When yttrium scandium phosphide (Y2ScP3) (P-3m1) is calculated with r²SCAN, the plasma energy is 2.08 eV, the root-mean-square Fermi velocity is 6.42 ×10⁵ m/s, the ρλ is 74.2 ×10⁻¹⁶ Ω m², the minimum plasma energy ħω_p is 2.07 eV, the largest intraband plasma frequency is 2.08 eV and the resistivity × MFP along the best axis is 74.1 ×10⁻¹⁶ Ω m².
We ran r²SCAN on Ta5Si3B (P63/mcm) and found that its plasma energy is 3.68 eV, its root-mean-square Fermi velocity is 4.46 ×10⁵ m/s, its ρλ is 17.2 ×10⁻¹⁶ Ω m², its minimum plasma energy ħω_p is 3.49 eV, its largest intraband plasma frequency is 4.02 eV and its resistivity × MFP along the best axis is 14.8 ×10⁻¹⁶ Ω m².
When RuRh3In4 (P4/mmm) is calculated with r²SCAN, the plasma energy is 4.09 eV, the root-mean-square Fermi velocity is 6.59 ×10⁵ m/s, the ρλ is 21.6 ×10⁻¹⁶ Ω m², the minimum plasma energy ħω_p is 3.99 eV, the largest intraband plasma frequency is 4.14 eV and the resistivity × MFP along the best axis is 20.8 ×10⁻¹⁶ Ω m².
We ran r2SCAN+rVV10 on La2SbO (P4/nmm) and found that its plasma energy is 3.25 eV, its root-mean-square Fermi velocity is 4.35 ×10⁵ m/s, its ρλ is 22.1 ×10⁻¹⁶ Ω m², its minimum plasma energy ħω_p is 1.34 eV, its largest intraband plasma frequency is 3.86 eV and its resistivity × MFP along the best axis is 15.8 ×10⁻¹⁶ Ω m².
We ran r²SCAN on the Mg-Ir-Al compound Mg16IrAl12 (R3m) and found that its plasma energy is 3.25 eV, its root-mean-square Fermi velocity is 4.91 ×10⁵ m/s, its ρλ is 25.1 ×10⁻¹⁶ Ω m², its minimum plasma energy ħω_p is 3.10 eV, its largest intraband plasma frequency is 3.32 eV and its resistivity × MFP along the best axis is 24.9 ×10⁻¹⁶ Ω m².
When the Th-Cd compound Th6Cd7 (Pbam) is calculated with r²SCAN, the plasma energy is 1.89 eV, the root-mean-square Fermi velocity is 2.29 ×10⁵ m/s, the ρλ is 34.0 ×10⁻¹⁶ Ω m², the minimum plasma energy ħω_p is 1.69 eV, the largest intraband plasma frequency is 2.20 eV and the resistivity × MFP along the best axis is 25.7 ×10⁻¹⁶ Ω m².
When the Mo-Pd-Au compound MoPd6Au (P4/mmm) is calculated with r²SCAN, the plasma energy is 3.37 eV, the root-mean-square Fermi velocity is 3.90 ×10⁵ m/s, the ρλ is 19.1 ×10⁻¹⁶ Ω m², the minimum plasma energy ħω_p is 1.97 eV, the largest intraband plasma frequency is 3.89 eV and the resistivity × MFP along the best axis is 14.2 ×10⁻¹⁶ Ω m².
When yttrium copper selenide (Y2CuSe4) (P21/m) is calculated with r²SCAN, the plasma energy is 3.32 eV, the root-mean-square Fermi velocity is 11.7 ×10⁵ m/s, the ρλ is 51.9 ×10⁻¹⁶ Ω m², the minimum plasma energy ħω_p is 0.15 eV, the largest intraband plasma frequency is 5.75 eV and the resistivity × MFP along the best axis is 17.3 ×10⁻¹⁶ Ω m².
When ordered BaZn2Sn1.5Ge0.5 (P-4m2) is calculated with r²SCAN, the plasma energy is 4.64 eV, the root-mean-square Fermi velocity is 8.98 ×10⁵ m/s, the ρλ is 22.9 ×10⁻¹⁶ Ω m², the minimum plasma energy ħω_p is 2.28 eV, the largest intraband plasma frequency is 5.45 eV and the resistivity × MFP along the best axis is 17.4 ×10⁻¹⁶ Ω m².
We ran r²SCAN on cobalt manganese selenide (Co4MnSe8) (F-43m) and found that its plasma energy is 1.23 eV, its root-mean-square Fermi velocity is 2.54 ×10⁵ m/s, its ρλ is 99.7 ×10⁻¹⁶ Ω m² and its charge-current spin polarization Pj is 100 %.
When calcium nickel silicide (Ca4Ni4Si3) (Cmcm) is calculated with r²SCAN, the plasma energy is 3.54 eV, the root-mean-square Fermi velocity is 4.85 ×10⁵ m/s, the ρλ is 20.9 ×10⁻¹⁶ Ω m², the minimum plasma energy ħω_p is 0.93 eV, the largest intraband plasma frequency is 5.07 eV and the resistivity × MFP along the best axis is 10.9 ×10⁻¹⁶ Ω m².
We ran r²SCAN on TmNi4P2 (P42/mnm) and found that its plasma energy is 2.75 eV, its root-mean-square Fermi velocity is 2.31 ×10⁵ m/s, its ρλ is 16.7 ×10⁻¹⁶ Ω m², its minimum plasma energy ħω_p is 2.54 eV, its largest intraband plasma frequency is 3.13 eV and its resistivity × MFP along the best axis is 13.1 ×10⁻¹⁶ Ω m².